At the r²SCAN+rVV10 level, a free-standing Hf0.5Zr0.5O2 slab (parent phase: monoclinic P21/c, orientation: (110), cation layers: 8) (Hf and Zr in alternate planes, with 4 H2O taken up on each face per 38 Å² cell) (remark: not checked against measurements; some molecules are loosely bound and turn easily; sensitive to the arrangement of H) shows an absolute value of the vacuum-level discontinuity across the film of 0.12 eV and an ionization potential change ΔI compared with the bare slab (bulk valence band top to vacuum level, both faces averaged) of 0.60 eV.